According to DFT-r2SCAN, Th2Ni2InBi (space group I-42d, tetragonal) has an incompressibility of 96 GPa.

According to DFT-r2SCAN, Mo2O3(PO4)2 (space group Fmm2, orthorhombic) has an incompressibility of 101 GPa.

According to DFT-r2SCAN, Sc2Sb (space group P4/nmm, tetragonal) has an incompressibility of 77 GPa.

According to DFT-r2SCAN, MgNi2Ge (space group Fm-3m, cubic) has an incompressibility of 144 GPa.